First-principles data

| Compound | Space group | Theory | Remark | net magnetization [μ_B/atom] |
|---|---|---|---|---|
| Al2 Ba1 O6 Te1 | P-1 | r2SCAN | - | 0.00 |
| As4 Ba3 Mo2 | C2/m | r2SCAN | - | 0.00 |
| Cr3 H12 K2 Na1 | C2/c | r2SCAN | - | 0.00 |
| In1 N2 Sc2 | R3m | r2SCAN | - | 0.00 |
| Ge1 Mn2 Sn1 | P21/m | r2SCAN | the magnetic order is undecided | 1.58 |
| Bi2 Cs1 Na2 Y1 | Pmc21 | r2SCAN | - | 0.00 |
| Be1 Mn1 | Pm-3m | r2SCAN | - | 1.39 |
| Al1 As3 Mn3 | P63mc | r2SCAN+rVV10 | - | 0.00 |
| O3 Rh1 Tl1 | Fd-3m | r2SCAN | - | 0.00 |
| YSbSe4 | Pc | HSE06+D3 | - | 0.00 |
| Au1 Ta1 Te5 W1 | P2/c | r2SCAN+rVV10 | - | 0.00 |
| Al2 Cu1 N4 P1 | Pc | r2SCAN | - | 0.00 |